DFT results

DFT (r2SCAN) run on amorphous InGaZnO4 of low density (5.53 g/cm³), O atom (bonded to 1 In, 1 Ga and 1 Zn at 1.85 to 2.08 Å), defect-free, quenched sample 4 (remark: such values missed their lab check; a learned potential made the glass) finished: ¹⁷O quadrupole coupling C_Q (eQV_zz/h) = 3.69 MHz, asymmetry parameter of the nuclear quadrupole interaction = 0.67